SnPtS (Pca2_1) was studied in DD-r2SCANH with spin-orbit coupling, where its calculated band gap equals 1.00 eV.
CuAsP (P2_1/c) was studied in HSE06, where its calculated band gap equals 1.28 eV.
Within HSE06, Sr2Y2P3H (R-3m) is found to have a calculated band gap of 0.66 eV.
Within HSE06, Pb3MgI8 (R-3m) is found to have a calculated band gap of 3.03 eV.
Within HSE06, AgGaSe2O6 (P-3m1) is found to have a calculated band gap of 4.10 eV.
MoLi4O5 (I4) was studied in r2SCAN, where its calculated band gap equals 3.33 eV.
Within G0W0 with spin-orbit coupling, antifluorite K2PtCl6 (Fm-3m) is found to have a calculated band gap of 4.03 eV.
alpha-TiNBr was studied in HSE06+D3, where its calculated band gap equals 1.59 eV.
Within r2SCAN, GaSb(PO4)2 (C2) is found to have a calculated band gap of 4.59 eV.
Within HSE06, PbMgAu2S4 (I-4) is found to have a calculated band gap of 0.00 eV.
ScF2 (P-3m1) was studied in r2SCAN+rVV10, where its calculated band gap equals 0.00 eV.
ZnCsSb2 (P2_1/c) was studied in HSE06, where its calculated band gap equals 0.85 eV.